Simulation summary

YSeH [P-6m2], Ca substituting for Y, under +0.5% of biaxial strain in the (0001) plane (on the ordered crystal's own axes), 1 in 8 by DFT-PBE (remark: doubtful) -> substitution energy 2.22 eV
SnGeO4 [P2/c], N substituting for O (next to 1 Ge and 2 Sn), 1 in 16 by SCAN (remark: doubtful: it includes the strain energy of another functional's geometry) -> substitution energy 4.38 eV
HfSnSe4 [P-3m1], Sb substituting for Sn, 1 in 4 by SevenNet-l3i5+D3(BJ) (machine-learned potential) -> substitution energy 0.65 eV
InVP2I2 [P-6m2], Cl substituting for I, 1 in 8 by PBE+D3(BJ) -> substitution energy -0.55 eV